According to r²SCAN, H3KO6P2 (P21/c, #14) has a m_e* (DOS) of 2.3 m_0, an effective density of states in the conduction band at room temperature of 8.6e+19 cm⁻³, a gap to the next-higher conduction band of 0.03 eV, an effective hole mass of 24 m_0, a density of states effective mass of holes of 21 m_0 and a N_V (300 K) of 2.4e+21 cm⁻³.

According to r²SCAN, GaNb2Rh2Sb (I-42d, #122) has a theoretical direct gap E_g^dir of 0.51 eV and a theoretical E_g (with SOC) of 0.51 eV.

At the r²SCAN level, LaAl11 (I41/amd) shows a real part of the dielectric function at 633 nm of -41 and an imaginary permittivity ε″ at 633 nm of 26.

At the r²SCAN level, B2Co5Sc3 (P4/mbm, #127) shows an average Bader volume per Sc atom of 9.9 Å3, an average Bader volume per Co atom of 14.3 Å3 and an average Bader volume per B atom of 8.6 Å3.